## GePd2SiTi2 (space group Pmn2_1), on the lattice of Ti2Ni2GeSi
GGA-PBE results
mean distance to the closest neighbouring atom: 2.403 Å
average nearest-neighbor distance at the 12-coordinate Pd site: 2.679 Å

## TiO2, sheet
LDA results
mean distance to the closest neighbouring atom: 1.947 Å
out-of-plane distance between the outermost atoms: 1.908 Å
cell parameter a: 2.939 Å
average nearest-neighbor distance at the 3-coordinate O site: 1.947 Å

## CuGaSi2O6 (space group C2/c), on the lattice of CuAlSi2O6
GGA-PBEsol results
mean distance to the closest neighbouring atom: 1.665 Å
average nearest-neighbor distance at the 4-coordinate Ga site: 1.836 Å

## ZnCuRh4O8 (space group F-43m), -3.6% biaxial strain in the (111) plane, other dimensions held
GGA-PBE results
mean distance to the closest neighbouring atom: 1.974 Å
shortest Zn–X distance (X in the first shell): 1.947 Å
first-shell Zn bond distance (max.): 1.951 Å

## Bi2Pd3S2 (space group C2/m), on the lattice of Ni3Bi2S2
GGA-PBE results
mean distance to the closest neighbouring atom: 2.456 Å
average nearest-neighbor distance at the 2-coordinate Pd site: 2.339 Å

## Fe2SSe (space group P-6m2), on the lattice of Ti2SeS
GGA-PBEsol results
mean distance to the closest neighbouring atom: 2.464 Å
average nearest-neighbor distance at the 6-coordinate Fe site: 2.514 Å

## LuO4Ta (space group P-4m2)
GGA-PBE results
remark: doubtful
mean distance to the closest neighbouring atom: 2.062 Å

## C5Nb3Ta2 (space group C2/m), on the lattice of Ta2Nb3N5
r²SCAN results
mean distance to the closest neighbouring atom: 2.179 Å
average nearest-neighbor distance at the 6-coordinate C site: 2.209 Å

## EuHfO2S (space group P4/mmm), on the lattice of EuTiO2S
GGA-PBEsol results
mean distance to the closest neighbouring atom: 2.206 Å
average nearest-neighbor distance at the 4-coordinate Hf site: 1.956 Å

## BaOSZn (space group Cmcm), +3.6% biaxial strain in the (100) plane, other dimensions held
GGA-PBEsol results
mean distance to the closest neighbouring atom: 2.309 Å
shortest S–X distance (X in the first shell): 2.327 Å
first-shell S bond distance (max.): 2.327 Å

## hcp La (space group P63/mmc), +1.2% uniaxial strain along [11-20]
GGA-PBEsol results
remark: doubtful: the k-mesh, or the interpolation on it, may be too coarse
mean distance to the closest neighbouring atom: 3.638 Å
shortest La–X distance (X in the first shell): 3.638 Å
first-shell La bond distance (max.): 3.702 Å

## Cd4STe3 (space group Pm), on the lattice of Sn4STe3
GGA-PBEsol results
mean distance to the closest neighbouring atom: 2.697 Å
mean first-shell distance ⟨R⟩ for the Cd site: 3.105 Å

## HfO4Ti (space group Pc), +1% uniaxial strain along [100], other dimensions held
GGA-PBE results
mean distance to the closest neighbouring atom: 1.930 Å
shortest O–X distance (X in the first shell): 1.847 Å
first-shell O bond distance (max.): 2.188 Å

## Cd2Bi (space group P6/mmm), on the lattice of In2Bi
GGA-PBE results
mean distance to the closest neighbouring atom: 3.244 Å
average nearest-neighbor distance at the 11-coordinate Cd site: 3.450 Å

## O10PdPtSe4 (space group P-1), +2.4% uniaxial strain along [001], other dimensions held
rVV10 results
mean distance to the closest neighbouring atom: 1.787 Å
shortest Pd–X distance (X in the first shell): 2.061 Å
first-shell Pd bond distance (max.): 2.066 Å

## Sn5Si3 (space group P1), -2.4% biaxial strain in the (001) plane, other dimensions held
GGA-PBEsol results
mean distance to the closest neighbouring atom: 2.527 Å
shortest Sn–X distance (X in the first shell): 2.571 Å
first-shell Sn bond distance (max.): 3.068 Å

## In4SSe3 (space group P3m1)
PBE+D3(BJ) results
mean distance to the closest neighbouring atom: 2.624 Å
cell parameter a: 3.988 Å
average nearest-neighbor distance at the 4-coordinate In site: 2.664 Å

## Ge3Sn (space group P3m1), +1.5% biaxial strain in the (11-20) plane, other dimensions held
r²SCAN results
mean distance to the closest neighbouring atom: 2.540 Å
shortest Ge–X distance (X in the first shell): 2.501 Å
first-shell Ge bond distance (max.): 2.697 Å

## VTa2NbS8 (space group Pmmm), -3% biaxial strain in the (001) plane, other dimensions held
GGA-PBEsol results
mean distance to the closest neighbouring atom: 2.340 Å
shortest S–X distance (X in the first shell): 2.271 Å
first-shell S bond distance (max.): 2.437 Å

## Ge2Si5Sn3 (space group R3m), -4.5% biaxial strain in the (0001) plane, other dimensions held
GGA-PBEsol results
mean distance to the closest neighbouring atom: 2.399 Å
shortest Si–X distance (X in the first shell): 2.312 Å
first-shell Si bond distance (max.): 2.487 Å

## AuSn4 (space group Ccce), +2.4% uniaxial strain along [001], other dimensions held
LDA results
mean distance to the closest neighbouring atom: 2.861 Å
shortest Au–X distance (X in the first shell): 2.861 Å
first-shell Au bond distance (max.): 2.878 Å

## Br3Cl3Hf2 (space group Cm), +2% biaxial strain in the (001) plane, other dimensions held
PBE+D3(BJ) results
mean distance to the closest neighbouring atom: 2.546 Å
shortest Cl–X distance (X in the first shell): 2.467 Å
first-shell Cl bond distance (max.): 2.571 Å

## CrF6Nb (space group I4/mmm), +4.5% biaxial strain in the (001) plane, other dimensions held
r²SCAN results
mean distance to the closest neighbouring atom: 2.020 Å
shortest Nb–X distance (X in the first shell): 1.912 Å
first-shell Nb bond distance (max.): 2.082 Å

## Fe2HfO6Zn (space group R3), +0.75% shear strain between [0001] and [11-20]
GGA-PBE results
mean distance to the closest neighbouring atom: 1.970 Å
shortest O–X distance (X in the first shell): 1.947 Å
first-shell O bond distance (max.): 2.269 Å